DFT results

Compound, Space group, Case, Method, Result
tetragonal NiCuAl (110), I4mm, t_film = 4.1 Å, PBEsol, γ_surf 1.66 J/m2
monoclinic ZrBrCl, P2₁/m, "2D sheet, layer number N = 1", r2SCAN+D3(BJ), cleaving energy 0.27 J/m2